Task: estimate the LAK result for PZO (space group #38) ((001)-plane biaxial strain: +3%).
Answer: calculated lowest direct band-gap energy E<sub>dir</sub> 3.430 eV

Q: What does GGA-PBE give for CaZnFe<sub>4</sub>O<sub>8</sub> (space group #160) (uniaxial [1-100] strain of -1.5%) (remark: doubtful: the cells may differ in a second way, such as a distortion that only some of them made, so their differences needn't come from the stated change)?
A: The electronic density of states near the Fermi level (within about 0.4 eV) is 0.458 states/eV per atom, the spin polarization ratio near the Fermi energy is -23.83 %, the maximum site-projected spin moment is 3.645 μB, the elastic strain energy is 0.220 meV/atom and the axial stress under uniaxial loading (tensile positive) is -1.408 GPa.

Q: What does LDA (VWN) give for NbTiN<sub>2</sub> (space group #187) (in the unit cell of HfTiN<sub>2</sub>)?
A: The electronic density of states near the Fermi level (within about 0.2 eV) is 0.539 states/eV per atom and the average v<sub>F</sub> is 3.608 10⁵ m/s.

Q: What does HSE give for Sr<sub>2</sub>BiTaO<sub>6</sub> (space group #148) ((0001)-plane biaxial strain: +1%)?
A: The calculated energy gap is 3.38 eV.